Calculated properties

Cd6HgTe7 in No. 160
functional: LDA
effective mass of electrons: 0.04 m_e

LiPd2Si in Fm-3m
functional: PET-OMAD-S (machine-learned potential)
bulk modulus: 153 GPa

Ba3NAs in Pm-3m, +1% uniaxial strain along [111]
functional: LDA
energy difference ΔE with respect to the unstrained lattice: 0.570 meV atom⁻¹
uniaxial tensile stress (negative in compression): 0.604 GPa

GaMgN4SnY in No. 6
functional: LDA
formation energy from the elements: -0.88 eV atom⁻¹

ordered Ge0.5SiSn0.5C in No. 44, at a pressure of 6 GPa
functional: r2SCAN
mean atomic volume: 14.4 Å³/atom

perovskite FeO3Sr
functional: r2SCAN
mean atomic volume: 11.3 Å³/atom

Ba2ScNbO6 in Pmm2, +2.4% biaxial strain in the (010) plane
functional: PBEsol
mean atomic volume: 14.4 Å³/atom

CuLaOSe in No. 129, +1% biaxial strain parallel to (001)
functional: WC
computed bandgap: 1.35 eV
expt.: unstrained CuLaOSe (P4/nmm): band gap 2.8 eV (direct)